First-principles data

amorphous Ga-Zn-O with Ga:Zn = 2:1, O atom (bonded to 2 Ga and 1 Zn; 2.58 Å from the defect) at an O vacancy holding two H (charge 0; as two H on metals; the missing O was bonded to 3 Ga; nearest metals Ga at 1.8 Å, Ga at 2.1 Å, Ga at 2.2 Å, Zn at 3.4 Å and Ga at 3.5 Å); LAK on r2SCAN geometries (remark: such values missed their lab check; a learned potential made the glass); nuclear quadrupole coupling constant C_Q of ¹⁷O 5.10 MHz
clean (111) surface of palladium, Si atom (in SiH; bonded to H, and to 3 Pd of the surface; one of 2 alike) of reacted Si2H6 (split into 2 × SiH (on Pd) and 4 × H (on Pd)), coverage 0.95 per nm²; PBEsol ΔSCF on r2SCAN+rVV10 geometries (remark: not checked against measurements; other products may be lower); work-function-corrected Si 2p3/2 BE shift (adsorbate-free surface Φ added) relative to Si bonded to 3 H and Si in gas-phase Si2H6 -1.54 eV